First-principles data

Formula	Symmetry	System	Theory	Remark	Result
NaCl-type BaO with 1 Ca substituted for Ba per 16 formula units	-	stress-free, space group R3m, pseudocubic axes a ≤ b ≤ c, single domain at 0 K and fixed strain	PBEsol	not checked against measurements; seems to include a switch that may be irreversible; the cell is polar, so this may be a frozen ferroelectric's response	dielectric constant along c between fields of ±1 MV/cm 114; electric polarisation induced by a 1 MV/cm field in the less polarisable sense of the c axis 4.64 μC/cm2; energy storage density at 1 MV/cm in the stiffer direction along the c axis 2.20 J/cm³; P_ind (1 MV/cm, c axis, softer polarity) 15.34 μC/cm2; electrostatic energy density stored under a field of 1 MV/cm applied in the softer sense of the c axis 2.17 J/cm³
F2 adsorbed on hydroxylated β-Ga2O3(010), with 5.8 terminal OH and 5.8 bridging OH per nm²	-	coverage 0.73 per nm², intact	ωB97M-V//r²SCAN+rVV10	not checked against measurements; partly dissociated, with a bond stretched by over 18%; at best metastable, as a reacted form is lower in r2SCAN+rVV10	E_ads (negative for stable adsorption) 0.41 eV
Pd2Si	P-62m, No. 189	Ta dissolved, rich limits set by the pure elements or spontaneous vacancies, ignoring other compounds	r2SCAN	not checked against measurements	equilibrium activation energy for diffusion by the interstitial mechanism, relative to its most stable site (Pd-rich limit) 4.07 eV; equilibrium activation energy for diffusion by the interstitial mechanism, relative to its most stable site (Si-rich limit) 3.68 eV
reaction Hf(NH3)CpCl2* → Hf(NH2)CpCl2* + H* on Hf/N-terminated HfN(100)	-	-	harmonic transition-state theory on RPBE//rev-vdW-DF2	the barrier may be too low, as DFT didn't follow the whole path	log10 kf(200 °C) in s⁻¹ 8.6; log10 kf(300 °C) in s⁻¹ 9.4; log10 kf(400 °C) in s⁻¹ 10.0; lg(k_rev/s⁻¹) at 300 °C, site-normalised, unit coverages -7.7
reconstructed clean m-HfO2(001) surface, subsequently with S substituted for O at 11.4 nm⁻²	-	recoil ejection of Hf from the surface, kick along the outward normal to the Hf atom, which has 2 Hf-O and 5 Hf-S bonds to the surface and lies 1.36 Å below the highest atom, 1.06 nm² cell at 0 K, one trajectory after a recoil of 21.3 eV, the departing fragment being the kicked atoms with any ligands that hung on them, less any that have broken away	r²SCAN molecular dynamics	-	height gained by the departing fragment at t = 10.59 fs 0.50 Å; height gained by the departing fragment at t = 22.62 fs 1.04 Å; height gained by the departing fragment at t = 35.52 fs 1.58 Å; height gained by the departing fragment at t = 46.81 fs 2.02 Å; height gained by the departing fragment at t = 61.08 fs 2.56 Å; height gained by the departing fragment at t = 73.75 fs 3.00 Å
single rhodium adatom at an A-type step, with its square microfacet, on Zn(0001)	-	-	RPBE	the same calculation in r2SCAN+rVV10 missed its lab check on metal adatoms; the adatom is metastable, as it's lower once it enters or rearranges the surface; the adatom is partly embedded, or the surface buckles under it	adatom binding energy at the foot of the step, relative to the free atom (negative if bound) -4.531 eV
otherwise H-passivated Ge(001)-2×1 surface	-	reaction BCl2* + H* → BCl* + HCl(g) (elimination from an adsorbed fragment; the group's Cl leaves with the other site's H, and its B atom bonds to that site) at neighbouring atoms of two dimers in one row (Ge-BCl2 and Ge-H), 2.56 nm² cell	HSE06-D3(BJ)//r²SCAN+rVV10	not checked against measurements; a higher saddle may lie on the way	ΔE‡ 2.73 eV; barrier for the back reaction of the adsorbed products 0.67 eV
inward F diffusion at the tetragonal MoSi2(110) surface with Mo/Si termination	-	the most weakly bound atom of an adsorbed layer of 5.6 F atoms/nm² (3 per cell), with the others left on the surface, from its most stable site on the surface to that 2.15 to 4.3 Å deep	rev-vdW-DF2	not checked against measurements; a lower route may have been missed; rough, as the saddle is mainly a motion of other atoms; the saddle leads to a state with a displaced host atom	zero-point energy (ZPE) contribution to the activation barrier 0 eV; pre-exponential factor k0 of the rate coefficient at 300 °C 1.2e+12 s⁻¹
In2O3	Ia-3	bixbyite-type structure, in tension along [111], other stresses relaxed	r2SCAN	-	transverse strain ε_[2-1-1] under an applied tensile strain of 13.3% -3.4 %; transverse strain ε_[2-1-1] under an applied tensile strain of 15% -3.7 %; transverse strain ε_[2-1-1] under an applied tensile strain of 17.5% -3.9 %
gallium zinc oxide (amorphous, 2 Ga per 1 Zn)	-	O atom (bonded to 3 Ga; 3.89 Å from the defect) at an O vacancy holding one H (charge +1; as H on metal; the missing O was bonded to 2 Ga and 1 Zn; nearest metals Ga at 1.7 Å, Zn at 1.8 Å, Ga at 3.0 Å, Zn at 3.3 Å and Ga at 3.5 Å)	HSE06 on r²SCAN geometries	such values missed their lab check; a learned potential made the glass	electric quadrupole coupling constant C_Q of the O-17 nucleus 5.35 MHz
amorphous In-Ga oxide (In:Ga = 1:5)	-	Ga atom (neighbours O at 1.93, 1.93, 1.95, 1.97 and 2.25 Å; H at 1.89 Å; nearest metal Ga at 2.97 Å; 1.89 Å from the defect) at interstitial H (charge -1; as H on metal; nearest metals Ga at 1.9 Å, In at 1.9 Å, Ga at 3.0 Å, Ga at 3.2 Å and Ga at 3.5 Å)	r2SCAN	such values missed their lab check; a learned potential made the glass; usually not the lowest form at this charge	⁷¹Ga quadrupolar coupling constant C_Q -10.5 MHz; electric field gradient asymmetry parameter 0.17
substitutional W at the Ir site of the Σ5 (310)[001] symmetric tilt grain boundary in CsCl-type IrAl	-	one solute atom per 0.85 nm²	PBEsol	not checked against measurements	E_seg,min (from a substitutional site in bulk IrAl, negative if bound) -0.35 eV
polar orthorhombic (Pca21) ZrO2 with Mg on 3.12% of the cation sites and Nb on 6.25% of the cation sites	-	stress-free, one quasi-random Zr29Nb2MgO64 cell, uniform polarization reversal with the polar and spacer layers swapping roles	r²SCAN+rVV10	not checked against measurements; the band's highest image may be no saddle; another path to the same state is lower	ferroelectric switching energy barrier 90.8 meV per formula unit
metathesis reaction YCl3 + AlI3 → YCl2I + AlClI2 in the gas phase	-	-	PW6B95-D3(BJ)//ωB97X-D3(BJ)	not checked against measurements	ΔH_rxn at 298 K -0.8 kJ mol⁻¹
Co(0001) (clean surface)	-	B atom (in BCl2; bonded to 2 Cl, and to 3 Co of the surface) of the adsorbed product of the step BCl3 → BCl2* + Cl*, coverage 1.19 per nm²	PBEsol ΔSCF on r²SCAN+rVV10 geometries	its lab check passed, but had no case like this; the product may have lower forms	BE(B 1s) relative to the Fermi edge with single-line experimental calibration 190.58 eV
W2C	P-31m, No. 162	interstitial O (O(i)) diffusion, in the fastest direction, within the (001) plane	r²SCAN + harmonic transition-state theory	not checked against measurements; most of the impurity would be trapped at vacancies, so a measured diffusivity would be lower	base-10 logarithm of the diffusivity D (m²/s) at 100 °C -20.8; base-10 logarithm of the diffusivity D (m²/s) at 400 °C -14.6; base-10 logarithm of the diffusivity D (m²/s) at 800 °C -11.6; diffusion activation energy Q (from the slope of the Arrhenius plot at 400 °C) 1.05 eV; base-10 logarithm of the Arrhenius prefactor for diffusion in m²/s at 400 °C -6.7
otherwise bare AlN(10-10) surface	-	reaction NH3(g) + Cl* → NH2* + HCl(g) (exchange with a surface group; the molecule's H atom bonds to the surface group's Cl atom, and the rest of the molecule stays on the surface) at a surface Al atom, a neighbouring N bears H, 1.23 nm² cell	r²SCAN+rVV10	-	Δμz per cell at the TS relative to the surface before reaction (z along the outward normal) 0.51 e Å; outward dipole of the supercell after the reaction and removal of any gaseous by-product, minus that of the pre-reaction surface 0.36 e Å
in-plane Ti diffusion along the coincidence interface between Ir(111) and Si-terminated 3C-SiC(111)	-	matched at 4:3 surface cells, rotated by 30°, SiC strained by 1.9% and 1.9%	r2SCAN	this method missed its lab check; an idealized interface	activation energy for migration of the Ti–vacancy pair on Ir sites along [-101] 3.03 eV; activation energy for migration of the Ti–vacancy pair on Ir sites along [1-21] 3.03 eV
clean surface of Al2O3 in the amorphous phase	-	surface Al atom (bonded to 5 O; 2.4 Å below the adsorbate-free surface's top heavy atom) beside intact adsorbed acetic acid, coverage 0.90 per nm²	r²SCAN ΔSCF on r²SCAN+rVV10 geometries	one small patch, and a learned potential made the glass; at best metastable, as a reacted form is lower	EB(Al 2p3/2) − EB(substrate Al 2p3/2) 0.18 eV; ΔBE_initial(Al 2p3/2) vs. substrate peak 0.04 eV; Al 2p3/2 final-state shift vs. the substrate line 0.14 eV
amorphous In-Ga-Zn-O (In:Ga:Zn = 1:2:1)	-	O atom (bonded to 1 In and 2 Ga; 3.03 Å from the defect) at interstitial H (charge -1; as a hydroxyl; nearest metals Zn at 2.5 Å, Zn at 2.5 Å, Ga at 2.6 Å, Ga at 2.6 Å and Ga at 2.9 Å)	r2SCAN	such values missed their lab check; a learned potential made the glass; metals trap two of the electrons, and in HSE06 such forms are almost never as stable as charge +1; includes a lasting rearrangement of the glass	electric quadrupole coupling constant C_Q of the O-17 nucleus -4.68 MHz; electric field gradient asymmetry parameter 0.62
HfSiO4	I41/amd, No. 141	substitutional Ni impurity at the Hf site, net spin 3 μB at charge +1 and 2 μB at charge 0	r2SCAN	the spin is unsure	configuration-coordinate difference ΔQ between the q = +1 and q = 0 equilibrium geometries 1.66 amu^½ Å; peak atomic displacement for the +1/0 charge-state pair 0.10 Å
Ir(100) with adsorbed CH3C(O)2CHC(CH3)O	-	-	optB88-vdW//rev-vdW-DF2	the same calculation in rev-vdW-DF2 missed its lab check	formation energy E_f with respect to gaseous CH4, H2O and H2 4.10 eV
ZrSiO4	I41/amd, No. 141	substitutional F impurity at the O site complexed with a substitutional Y impurity at the Zr site, in its lowest form at each charge	HSEsol	the supercell may bias an open shell's anisotropy; not checked against measurements	∂E^f/∂ε_biax, (001) plane, tensile ε > 0, q = +1, EF = VBM -149 meV/%; lowest slope of formation energy vs. tensile strain among defect orientations, uniaxial stress along [100], charge +1, Fermi level at the valence band maximum -95 meV/%; strain coefficient of the formation energy (tension positive) for uniaxial loading along [100] with free lateral relaxation, most positive over orientations, charge +1, Fermi level at EV -46 meV/%
Pd in place of one Si atom 3.3 Å below the Ni/Si-terminated NiSi(010) surface	-	axes b < a < c	rev-vdW-DF2	-	vertical offset of Pd above the highest atoms of the clean substrate -3.02 Å; off-site relaxation distance of palladium 0.43 Å; Pd–Si NN distance 2.43 Å; Pd–Ni NN distance 2.56 Å; q_Bader(Pd) -0.39 e; largest atomic displacement in the host lattice 0.74 Å